r²SCAN with semicore states run on amorphous InGaZnO4 of low density (5.53 g/cm³), O atom (bonded to 1 In and 2 Ga at 1.82 to 2.18 Å), defect-free, quenched sample 1 (remark: such values missed their lab check; a learned potential made the glass) finished: quadrupole coupling C_Q of ¹⁷O = 5.00 MHz